Calculated properties

β-Nb2C, lead substitutional on niobium, 1 out of 18; MACE-MPA-0 (machine-learned potential); substitution energy E_sub 3.35 eV
CsSnSb(110) surface [No. 12], film 8.4 angstroms in thickness; BLYP; valence band maximum below the vacuum level 3.32 eV